DFT results

r2SCAN ΔSCF on r2SCAN+rVV10 geometries run on hydroxylated α-Al2O3(0001), with 15.3 bridging OH per nm², surface O atom (bonded to H and Al, and to Al of the adsorbate; donating 2 H bonds to O; 0.2 Å above the adsorbate-free surface's top heavy atom) beside the adsorbed product of the step O-SiMe3* + AlMe3 → O-AlMe2* + SiMe4 (earlier: SiMe3(NMe2) binds at O-H and loses NMe2 as HNMe2), coverage 0.73 per nm² (remark: its lab check passed, but had no case like this; the product may have lower forms) finished: E_B(O 1s) (adsorbate-free surface E_vac = 0, calibrated to one experimental line) = 536.17 eV, oxygen 1s core-electron binding energy shift (ΔCEBE) from the same level in the substrate = 1.93 eV, initial-state component of the O 1s binding energy shift with respect to the substrate line = 1.41 eV, final-state component of the O 1s CLS (referenced to the substrate line) = 0.52 eV
HSE06 ΔSCF on r2SCAN+rVV10 geometries run on α-cristobalite SiO2(101) with 4.9 single silanols per nm², O atom (in a molecule with no bond to the surface; bonded to H and C; donating an H bond to O) of intact adsorbed EtCOOH, coverage 0.61 per nm² (remark: its lab check passed, but had no case like this) finished: E_B(O 1s) (adsorbate-free surface E_vac = 0, calibrated to one experimental line) = 539.35 eV, oxygen 1s core-electron binding energy shift (ΔCEBE) from the same level in the substrate = 1.40 eV
HSE06 ΔSCF on r2SCAN+rVV10 geometries run on OH-terminated m-HfO₂(-111) (terminal OH: 2.3 nm⁻², bridging OH: 2.3 nm⁻²), surface O atom (bonded to 2 Hf, and to Al of the adsorbate; 0.7 Å below the adsorbate-free surface's top heavy atom) beside the adsorbed product of the step O-H* + AlEt3 → O-AlEt2* + C2H6, coverage = 0.76/nm2 (remark: its lab check passed, but had no case like this; the product may have lower forms) finished: E_B(O 1s) (adsorbate-free surface E_vac = 0, calibrated to one experimental line) = 535.13 eV, oxygen 1s core-electron binding energy shift (ΔCEBE) from the same level in the substrate = -0.06 eV